Computed values

Q: What does r2SCAN+U give for magnesium manganese fluoride (MgMnF4) (space group P21/c)?
A: The largest local moment is 4.24 μB, the spontaneous magnetization is 0.00 T and the energy advantage of parallel spin alignment over the best alternative arrangement is -9 meV per magnetic atom.

Q: What does r2SCAN give for Ca4La3Au3 intermetallic (space group P63mc)?
A: The largest local moment is 0.15 μB, the spontaneous magnetization is 0.06 T, the abs((N_↑ − N_↓)/(N_↑ + N_↓)) at EF is 23 % and the energy advantage of parallel spin alignment over the best alternative arrangement is 20.3 meV per magnetic atom.

Q: What does r2SCAN+U give for potassium nickel fluoride (KNiF4) (space group R-3)?
A: The largest local moment is 1.02 μB, the spontaneous magnetization is 0.14 T and the energy advantage of parallel spin alignment over the best alternative arrangement is 4 meV per magnetic atom.

Q: What does r2SCAN give for K2ReCl4F2 (space group I4/mmm)?
A: The largest local moment is 1.36 μB, the spontaneous magnetization is 0.00 T and the energy advantage of parallel spin alignment over the best alternative arrangement is -9 meV per magnetic atom.